| crystal | symmetry | system | functional | remark | result |
|---|---|---|---|---|---|
| Ta4Te5S3 | #8 | - | HSE06 | - | electronic density of states near the Fermi level (within about 0.4 eV) 0.463 states/eV per atom |
| Al4CO4 | #36 | +6.75% shear deformation between [010] and [100] | GW (G0W0@r²SCAN) | - | computed minimum direct band gap 6.084 eV; optical transition energy (median) 11.71 eV |
| Ag5Cu3 | #107 | -1% uniaxial deformation along [100] | r2SCAN | - | c-axis lattice parameter 15.33 Å; density 10.03 g/cc; average distance from each atom to its closest neighbor 2.662 Å; shortest Ag nearest-neighbour distance 2.600 Å; distance from silver to the furthest atom in its first coordination sphere 2.939 Å; strain averaged over the two transverse directions 0.412 % |
| Au2SnP2 | #164 | - | r2SCAN | - | computed band-gap energy 0.0 eV |
| LiCrO2 | #12 | +1.5% (001) biaxial strain, out-of-plane dimension fixed | rigid-ion Morse (force field) | doubtful: it relaxed to a cell whose proportions differ from the given one's by over 8% | E_strain 5.747 meV per atom; average of the two in-plane principal stresses (tension taken as positive) 6.741 GPa |
| CrInTe4 | #10 | - | HSE06 | - | maximum site-projected spin moment 3.373 μB |
| InMn2Rh3 | P4/mmm | -0.8% uniaxial strain along [001] | LDA (VWN) | - | magnetic moment 1.4 Bohr magnetons per atom |
| Mn4P3 | #12 | - | PBEsol | - | compression modulus 84 GPa |
| Cu2B2SSe3 | #1 | - | PBEsol | - | enthalpy of formation -0.2 eV atom⁻¹ |
| Li2RhGa | #216 | biaxially strained by +2.4% in the (001) plane | N12 | - | electronic density of states near the Fermi level (within about 0.2 eV) 0.342 states/eV per atom; mean Fermi velocity ⟨vF⟩ 7.465 10⁵ m/s; average of the two in-plane principal stresses (tension taken as positive) 2.418 GPa |
| YAgSSe | P21 | - | mTASK | - | CBM effective mass 0.40 m_0 |
| Sn2SeTe | Cm | +0.5% uniaxial strain along [100] | r²SCAN+rVV10 | - | volume 30 A^3/atom |